| Formula | Space group | System | Method | Density of states N(E) averaged over approximately E_F ± 0.2 eV [states/eV per atom] |
|---|---|---|---|---|
| Pd8Si2S (110) surface | C2/m | 3.8 Å thick film | PBEsol | 0.446 |
| Pt3Cu2 (10-11) surface | R-3m | 9.4 Å thick film | r2SCAN | 0.977 |
| Ra2Si | Fm-3m | (311) surface, 9.7 Å film | HLE17 | 0.898 |
| TiRh2 | - | thin (010)-oriented layer, thickness ≈ 8 Å, Ni substituted for the outermost Rh | HISS | 0.477 |
| V2Se3 | C2/m | - | r²SCAN+D3(BJ) | 0.368 |
| YHfIr2 | P4/mmm | (110) surface, 4.5 Å film | vdW-DF2 | 0.560 |
| ScAuAg | P4/mmm | - | HSE12s | 0.285 |
| Zr6GaBi2 (10-10) surface | P-62m | 19.9 Å thick film | r2SCAN | 0.715 |